Simulation summary

With ωB97X-D3(BJ), we obtain for the reactant complex of the gas-phase ligand exchange Sc(CH3)2Cl + Al(CH3)3 → Sc(CH3)3 + Al(CH3)2Cl (singlet) a scissile Sc–Cl bond distance of 2.31 angstrom, a MBO(Sc–Cl) for the bond broken during the reaction of 1.04, a scissile Al–C bond distance of 2.11 angstrom, a MBO(Al–C) for the bond broken during the reaction of 0.58, a d(Sc–C) for the bond formed by the reaction of 2.25 angstrom and a MBO(Sc–C) for the bond formed during the reaction of 0.61.